amorphous SiO2 with 4.1 OH per nm², Mo(CO)6 adsorbed on a full inhibitor layer of trimethoxy(propyl)silane (bound by Si(nPr)(OMe)3 + H* → SiC5H13O2* + CH4O; 2.8 per nm²), 1.45 nm² cell by transition-state theory on r2SCAN+rVV10 (remark: not checked against measurements; one patch of a glass that a learned potential made; the slab has a lower form; with estimated vibrations) -> Arrhenius E_des for intact molecular desorption at 250 °C 0.36 eV, log10 of the desorption prefactor of the molecularly adsorbed species in s⁻¹ at 250 °C 16.4, log10 of the rate coefficient for molecular desorption in s⁻¹ at 150 °C 12.1, log10 of the rate coefficient for molecular desorption in s⁻¹ at 250 °C 13.0
clean tungsten (110) surface, MoCl5 adsorbed on a full inhibitor layer of trimethoxy(phenyl)silane (bound by SiPh(OMe)3 → SiC9H13O3* + ½ H2; 1.3 per nm²), less one molecule per cell,, lateral cell area: 1.48 nm² by transition-state theory on r2SCAN+rVV10 (remark: not checked against measurements; with estimated vibrations) -> Arrhenius E_des for intact molecular desorption at 400 °C 6.82 eV, log10 of the desorption prefactor of the molecularly adsorbed species in s⁻¹ at 400 °C 18.7, log10 of the rate coefficient for molecular desorption in s⁻¹ at 250 °C -47.0, log10 of the rate coefficient for molecular desorption in s⁻¹ at 400 °C -32.4, log10 of the rate coefficient for molecular desorption in s⁻¹ at 550 °C -23.1
a-Al2O3 with an OH site density of 7.2 sites/nm², benzotriazole adsorbed, lateral cell area: 1.11 nm² by transition-state theory on ωB97M-V//r2SCAN+rVV10 (remark: not checked against measurements; includes a surface proton's move; one patch of a glass that a learned potential made; the slab has a lower form) -> Arrhenius E_des for intact molecular desorption at 250 °C 1.41 eV, log10 of the rate coefficient for molecular desorption in s⁻¹ at 150 °C 1.6, log10 of the rate coefficient for molecular desorption in s⁻¹ at 250 °C 4.8, log10 of the rate coefficient for molecular desorption in s⁻¹ at 350 °C 7.0, log10 of the rate coefficient for molecular desorption in s⁻¹ at 450 °C 8.6
clean ruthenium (0001) surface, acetylacetone (enol) adsorbed, lateral cell area: 1.01 nm² by transition-state theory on optB88-vdW//r2SCAN+rVV10 (remark: not checked against measurements) -> Arrhenius E_des for intact molecular desorption at 250 °C 1.55 eV, log10 of the rate coefficient for molecular desorption in s⁻¹ at 150 °C 1.5, log10 of the rate coefficient for molecular desorption in s⁻¹ at 250 °C 5.1, log10 of the rate coefficient for molecular desorption in s⁻¹ at 350 °C 7.5, log10 of the rate coefficient for molecular desorption in s⁻¹ at 450 °C 9.2
amorphous Si3N4 with surface densities of 4.3 NH2 and 4.3 NH per nm², iodoethane adsorbed, lateral cell area: 1.16 nm² by transition-state theory on r2SCAN+rVV10 (remark: not checked against measurements; one patch of a glass that a learned potential made; the slab has a lower form) -> Arrhenius E_des for intact molecular desorption at 250 °C 0.49 eV, log10 of the desorption prefactor of the molecularly adsorbed species in s⁻¹ at 250 °C 16.4, log10 of the rate coefficient for molecular desorption in s⁻¹ at 150 °C 10.5, log10 of the rate coefficient for molecular desorption in s⁻¹ at 250 °C 11.7, log10 of the rate coefficient for molecular desorption in s⁻¹ at 350 °C 12.4, log10 of the rate coefficient for molecular desorption in s⁻¹ at 450 °C 12.9
a-HfO2 with an OH site density of 6.7 sites/nm², GeH4 adsorbed, lateral cell area: 1.19 nm² by transition-state theory on optB88-vdW//r2SCAN+rVV10 (remark: not checked against measurements; one patch of a glass that a learned potential made) -> Arrhenius E_des for intact molecular desorption at 250 °C 0.33 eV, log10 of the rate coefficient for molecular desorption in s⁻¹ at 150 °C 10.0, log10 of the rate coefficient for molecular desorption in s⁻¹ at 250 °C 10.8, log10 of the rate coefficient for molecular desorption in s⁻¹ at 350 °C 11.3, log10 of the rate coefficient for molecular desorption in s⁻¹ at 450 °C 11.6
bare Cu(111), RuO4 adsorbed on a full inhibitor layer of aniline (bound by aniline → C6H6N* + ½ H2; 5.4 per nm²), 1.48 nm² cell by transition-state theory on r2SCAN+rVV10 (remark: not checked against measurements; with estimated vibrations) -> Arrhenius E_des for intact molecular desorption at 250 °C 0.52 eV, log10 of the desorption prefactor of the molecularly adsorbed species in s⁻¹ at 250 °C 15.4, log10 of the rate coefficient for molecular desorption in s⁻¹ at 150 °C 9.2, log10 of the rate coefficient for molecular desorption in s⁻¹ at 250 °C 10.4, log10 of the rate coefficient for molecular desorption in s⁻¹ at 350 °C 11.2
TiN(111) with a full monolayer of O at the next-layer N lattice sites and 1/3 ML H bonded to O, (cyclopentadienyl)trimethoxohafnium adsorbed, lateral cell area: 0.93 nm² by transition-state theory on rev-vdW-DF2//r2SCAN+rVV10 (remark: not checked against measurements; crowded by its periodic images) -> Arrhenius E_des for intact molecular desorption at 250 °C 1.35 eV, log10 of the rate coefficient for molecular desorption in s⁻¹ at 150 °C 6.0, log10 of the rate coefficient for molecular desorption in s⁻¹ at 250 °C 9.1, log10 of the rate coefficient for molecular desorption in s⁻¹ at 350 °C 11.1, log10 of the rate coefficient for molecular desorption in s⁻¹ at 450 °C 12.6
clean molybdenum (110) surface, bis(tert-butylimido)bis(dimethylamido)molybdenum adsorbed on a full inhibitor layer of (dimethylamino)trimethylsilane (bound by SiMe3(NMe2) → SiC5H14N* + ½ H2; 2.0 per nm²), lateral cell area: 1.54 nm² by transition-state theory on optB88-vdW//r2SCAN+rVV10 (remark: not checked against measurements; the inhibitors move aside, over an unknown barrier; with estimated vibrations) -> Arrhenius E_des for intact molecular desorption at 250 °C 1.12 eV, log10 of the rate coefficient for molecular desorption in s⁻¹ at 150 °C 6.3, log10 of the rate coefficient for molecular desorption in s⁻¹ at 250 °C 8.9, log10 of the rate coefficient for molecular desorption in s⁻¹ at 350 °C 10.6